Computed values

DFT (LDA) gives (Zn, Si)-codoped w-AlN with Zn on 16.7% and Si on 16.7% of cation sites ((0001) film, 0% biaxial strain, one Al32Zn8Si8N48 SQS, lowest-barrier unconstrained switching path found, 48 f.u.) (remark: not checked against measurements) a ferroelectric switching barrier of 94.0 meV per formula unit.
DFT-r2SCAN predicts that polar orthorhombic (Pca21) HfO2 with Ti on 12.5% of the cation sites ((001) film at -2% biaxial strain, one quasi-random Hf28Ti4O64 cell, lowest unconstrained path found for polarization reversal in 32 formula units) (remark: not checked against measurements; the path passes a structure below both polar states) has a ferroelectric switching barrier of 23.6 meV per formula unit.
DFT (LDA) gives wurtzite ZnO with Ca on 8.33% of the cation sites ((0001) film at +3% biaxial strain, one quasi-random Zn44Ca4O48 cell, uniform polarization reversal through the layered hexagonal structure) (remark: not checked against measurements) a ferroelectric switching barrier of 104.2 meV per formula unit, an E_reversed − E_initial (dopants fixed in place) of 0.0 meV per formula unit and a spontaneous polarisation along c, taken as half the switched charge of 69.1 μC cm⁻².
HSE06 on r2SCAN+rVV10 geometries predicts that polar orthorhombic Hf0.5Zr0.5O2 (space group Pca2_1) with 6.25% of the cations replaced by Ba and 12.5% by Ta (zero stress, one Hf13Zr13Ta4Ba2O64 SQS supercell, coherent switching, oxygen moving across the cation planes, Pbcm pathway) (remark: not checked against measurements) has a ferroelectric switching barrier of 108.5 meV per formula unit.
r2SCAN+rVV10 predicts that Si-doped polar orthorhombic (Pca2_1) Hf0.5Zr0.5O2 with Si on 3.12% of the cation sites and uncompensated vacancies on 3.12% of the O sites (0 GPa, one Zr16Hf15SiO62 quasirandom supercell, spatially uniform +P to −P switching, tetragonal pathway) (remark: not checked against measurements) has a ferroelectric switching barrier of 39.5 meV per formula unit, an E_reversed − E_initial (dopants fixed in place) of 18.4 meV per formula unit and a spontaneous polarisation along c, taken as half the switched charge of 51.5 μC cm⁻².
DFT-r2SCAN gives Pca2₁ HfO2 with 6.25% Mg on cation sites, compensated by vacancies on 3.12% of O sites ((001) film, -2% biaxial strain, one Hf30Mg2O62 SQS, lowest-barrier unconstrained switching path found, 32 f.u.) (remark: not checked against measurements) a ferroelectric switching barrier of 39.1 meV per formula unit.
DFT (LDA) gives polar orthorhombic (Pca21) ZrO2 with La on 6.25% of the cation sites and Cl on 3.12% of the anion sites (0 GPa, one Zr30La2O62Cl2 quasirandom supercell, spatially uniform +P to −P switching, tetragonal pathway) (remark: not checked against measurements) a ferroelectric switching barrier of 66.3 meV per formula unit, an E_reversed − E_initial (dopants fixed in place) of 29.8 meV per formula unit and a spontaneous polarisation along c, taken as half the switched charge of 53.5 μC cm⁻².
HSE06 on r2SCAN+rVV10 geometries predicts that Pca2₁ HfO2 with 6.25% Ag on cation sites, compensated by vacancies on 4.69% of O sites (fully relaxed, one Hf30Ag2O61 SQS, lowest unconstrained polarization switching pathway found for 32 f.u.) (remark: not checked against measurements) has a ferroelectric switching barrier of 13.2 meV per formula unit.
DFT-r2SCAN gives (Be, Sn)-codoped w-AlN with Be on 25% and Sn on 25% of cation sites (zero external stress, single Al24Be12Sn12N48 SQS cell, concerted ferroelectric switching via layered hexagonal geometry) (remark: not checked against measurements) a ferroelectric switching barrier of 303.5 meV per formula unit, an E_reversed − E_initial (dopants fixed in place) of 8.1 meV per formula unit and a spontaneous polarisation along c, taken as half the switched charge of 131.5 μC cm⁻².
DFT (LDA) gives Pca2₁ Hf0.5Zr0.5O2 with 6.25% Sr on cation sites, compensated by vacancies on 3.12% of O sites ((111) film, 0% biaxial strain, one Hf15Zr15Sr2O62 SQS, lowest-barrier unconstrained switching path found, 32 f.u.) (remark: not checked against measurements) a ferroelectric switching barrier of 24.5 meV per formula unit.
DFT (LDA) predicts that (Ca, Ti)-codoped w-AlN with Ca on 16.7% and Ti on 16.7% of cation sites ((0001) film, +2% biaxial strain, one Al32Ca8Ti8N48 SQS, lowest-barrier unconstrained switching path found, 48 f.u.) (remark: not checked against measurements) has a ferroelectric switching barrier of 41.4 meV per formula unit.
DFT-PBEsol predicts that wurtzite Al0.75Sc0.25N:O with 6.25% anion-site substitution and 2.08% of cation sites vacant for charge compensation ((0001) film, -2% biaxial strain, one Al35Sc12N45O3 SQS, lowest-barrier unconstrained switching path found, 48 f.u.) (remark: not checked against measurements) has a ferroelectric switching barrier of 73.0 meV per formula unit.
DFT-r2SCAN gives Ca-doped wurtzite ZnO with Ca on 25% of cation sites (biaxially strained (-3%) (0001) film, single Zn36Ca12O48 SQS, coherent polarization reversal through the layered hexagonal phase) (remark: not checked against measurements) a ferroelectric switching barrier of 267.9 meV per formula unit, an E_reversed − E_initial (dopants fixed in place) of 5.6 meV per formula unit and a spontaneous polarisation along c, taken as half the switched charge of 85.2 μC cm⁻².
HSE06 on r2SCAN+rVV10 geometries gives polar orthorhombic (Pca21) Hf0.5Zr0.5O2 with Y on 12.5% of the cation sites and F on 6.25% of the anion sites (fully relaxed, one Hf14Zr14Y4O60F4 SQS, lowest unconstrained polarization switching pathway found for 32 f.u.) (remark: not checked against measurements) a ferroelectric switching barrier of 40.9 meV per formula unit.
HSE06 on r2SCAN+rVV10 geometries predicts that polar orthorhombic HfO2 (space group Pca2_1) with 3.12% of the cations replaced by Si and 3.12% by Ce (fully relaxed, one Hf30SiCeO64 SQS, lowest unconstrained polarization switching pathway found for 32 f.u.) (remark: not checked against measurements; the saddle is unconfirmed) has a ferroelectric switching barrier of 19.8 meV per formula unit.
DFT (LDA) predicts that (Mg, Mo)-codoped w-AlN with Mg on 6.25% and Mo on 2.08% of cation sites (fully relaxed, one Al44Mg3MoN48 SQS, lowest unconstrained polarization switching pathway found for 48 f.u.) (remark: not checked against measurements) has a ferroelectric switching barrier of 78.0 meV per formula unit.